DFT results

Calculations on PbGe3 (R3m) with vdW-DF3-opt2 yield a D(E) averaged from about 0.2 eV below to about 0.2 eV above EF of 0.137 states/eV per atom.

Calculations on MgHgZnS3 (P3m1) with PET-MAD-S 1.6+D3(BJ) (machine-learned potential) yield a formation energy from the elements of -1.0 eV/atom.

With HSE06, we obtain for HgCoC4N4Se4 (I-4) (under biaxial strain of -0.8% in the (001) plane) (remark: doubtful: the k-points may have missed a band edge, or a crossing of bands) a calculated band gap of 3.2 eV.

Calculations on Ta2MoWSi2C6 (Cm) with r2SCAN yield a calculated band gap of 0.0 eV.

With HSE06, we obtain for MgBePbGeAs4 (C2) a calculated smallest direct gap of 0.674 eV.

Calculations on BaLa2Ir (R-3m) (under biaxial strain of +1% in the (0001) plane) with HSE06 yield a calculated band gap of 0.0 eV.

With LAK, we obtain for In2AlN3 (P3m1) (+1.5% [0001] uniaxial strain) an atomic volume of 14 Å³ per atom.

With MACE-MPA-0 (machine-learned potential), we obtain for Ca2ScBiO6 (R-3) an atomic volume of 14 Å³ per atom.